First-principles data

With WC, we obtain for Al2GeSiO7 [Cm] an electron effective mass of 0.44 m_e.